Calculated properties

compound	space group	system	functional	remark	relative enthalpy ΔH vs. the Pm-3m polymorph [meV atom⁻¹]
SrZrO3	P4mm	at p = 5 GPa	PBE	-	-1.33
PbHfO3	P4mm	at p = 4 GPa	r²SCAN	doubtful: it includes the strain energy of another functional's geometry	-27.27
SrSnO3	Imma	at p = 2.5 GPa	rigid-ion Morse (force field)	-	-5.15
Te	P3121	at p = 4 GPa	r²SCAN	doubtful	-38.01
YAlS3	R-3c	at 2.5 GPa	r²SCAN	-	-354.3
LaAlO3	Imma	at p = 9 GPa	SevenNet-l3i5 (machine-learned potential)	-	-3.41
NaTaO3	Pnma	at 8 GPa	LDA	-	-70.89
diamond-cubic Si	Fd-3m	at 10 GPa	LDA	doubtful: it includes the strain energy of another functional's geometry	-28.11
tetragonal BaTiO3	P4mm	at p = 4 GPa	rigid-ion Morse (force field)	-	0.00
cubic BaZrO3	Pm-3m	at 8 GPa, started as P4mm	PBE	doubtful: it includes the strain energy of another functional's geometry	-0.02
PbSnO3	P4mm	at 4 GPa	PBE	-	-21.96
bcc In	-	at p = 1 GPa	PET-OMAD-S (machine-learned potential)	-	-113.0